DFT results

1. Ti3Cu3N [Fd-3m]: r²SCAN N quadrupolar coupling magnitude 0.165 MHz, highest-frequency N NQR line 0.123 MHz